Simulation summary

ruthenium dioxide (P4₂/mnm, #136), He trapped at a vacancy of O, He next to 3 Ru and 1 O; PBEsol on rescaled r²SCAN geometries (remark: not checked against measurements; run without spin, though r2SCAN would give the crystal moments); ZPE-uncorrected E_bind(He_i–vacancy) with attraction taken as positive 1.15 eV